At the HSE06 (relaxed in HSE06) level, N on O's site in amorphous In-Ga-Zn oxide (In:Ga:Zn = 1:3:2) (at an O site originally bonded to Ga at 1.84 Å, Zn at 1.98 Å, Ga at 2.01 Å, Zn at 2.16 Å) (remark: a learned potential made the glass; not checked against measurements, and a related check on crystals missed; one site in one model) shows a reaction energy Er for occupying the vacant O site from ½N2 (charge state going from 0 to -1, electron chemical potential at the CBM, negative if downhill) of -0.57 eV and a reaction energy Er for occupying the vacant O site from ½N2 (charge state going from +2 to -1, electron chemical potential at the CBM, negative if downhill) of -0.78 eV.
According to PBEsol + Boltzmann transport with a constant mean free path, Cu2Al3 (#164) (r2SCAN structure) (remark: the same calculation in r2SCAN missed its lab check) has a Hall carrier density at 295 K from the absolute value of the average Hall coefficient of 3.36 ×10²² cm⁻³ and a μH/λ at 295 K (mean free path λ in nm) of 1.41 cm²/Vs.
According to scalar-relativistic CCSD(T), the isolated neutral Ar–Ca diatomic system (lowest electronic state found, relative to the separate atoms) (remark: not checked against measurements) has an energy relative to the separated atoms at R = 1.8 Å of 6.674 eV, an energy relative to the separated atoms at R = 2 Å of 3.349 eV, an energy relative to the separated atoms at R = 2.2 Å of 1.739 eV, an energy relative to the separated atoms at R = 2.4 Å of 0.971 eV, an energy relative to the separated atoms at R = 2.6 Å of 0.595 eV and an energy relative to the separated atoms at R = 2.8 Å of 0.395 eV.
At the ωB97X-D3(BJ) level, gaseous SiH2(SH)⁻ (singlet, anion of: dihydrido(sulfanyl)silicon) shows a distance from central Si to ligand H of 1.533 angstrom, a R_Si–S of 2.270 angstrom, a θ_H-Si-H of 94 ° and an angle between the Si–H and Si–S bonds of 96 °.
According to HSE, a S(O) center in bixbyite In2O3 (#206) (net spin 1 μB at charge +1 and 0 μB at charge 0) (remark: one charge is never the lowest (negative U); such energies were too low in their lab check) has a vertical luminescence energy for conduction-band electron capture, initial defect charge +1 of 0.26 eV and a Franck-Condon photoionization energy for electron release from charge 0 of 2.43 eV.
According to GGA-PBEsol, a single Cu adatom at a close-packed Cu(100) step with Si occupying half of the edge sites in alternation (remark: the added element's arrangement is assumed) has an adsorption energy difference between the foot of the step and the terrace (step minus terrace, negative if the step is favored) of -0.357 eV.
According to r2SCAN+rVV10, Gd-doped, O-deficient tetragonal Hf0.5Zr0.5O2 (P42/nmc) with Gd on 6.25% of cation sites and compensating vacancies on 1.56% of O sites (clamped to the polar phase's (001) plane at 0% biaxial strain, in its own lowest orientation, one quasi-random Hf15Zr15Gd2O63 cell) has a volume per cation site of 33.95 Å^3 and an average biaxial film stress σf (compressive negative) of 0.9 GPa.
At the RPBE//rev-vdW-DF2 level, Cl transfer to the surface (SiH3Cl* → SiH3* + Cl*) on the Si-terminated (112) slab of tetragonal MoSi2 with a preadsorbed O layer of 12.1 atoms nm⁻² (1.24 nm² cell) (remark: not checked against measurements; the surface itself rearranges; the layer has a lower arrangement that the search missed; may include a further rebuilding of the surface) shows a reaction energy with each species adsorbed separately of 0.25 eV.